r2SCAN+rVV10 gives NaLiPr2Te4 (space group P2/m) a volume of 32.0 Å³ per atom.
r²SCAN gives FePd2Au (space group P4/mmm) a volume of 15.1 Å³ per atom.